First-principles data

Crystal  System  Functional  Remark  Ground-state intrinsic atomic orbital charge q_IAO of Ge [e]
GeO2 on Ge(001)  Ge atom (bonded to 3 O at 1.75 to 1.78 Å and 1 Ge at 2.77 Å; 1.4 Å from the defect's centre; 2.7 Å into the amorphous GeO2 from the interface) at an O vacancy (charge 0; 3.5 Å into the amorphous GeO2 from the interface) in a stack  HSE06  one small model of the interface  1.25
SiO2 on Si0.5Ge0.5(001) biaxially strained to the Si lattice constant  Ge atom (bonded to 1 H at 1.68 Å, 1 Si at 2.36 Å and 2 Ge at 2.38 to 2.41 Å; bonded to the added H; 7.5 Å into the Si0.5Ge0.5 from the interface) at interstitial H (charge +1; 8.3 Å into the Si0.5Ge0.5 from the interface) in a stack  HSE06  one small model of the interface; the alloy is an ordered stand-in  0.18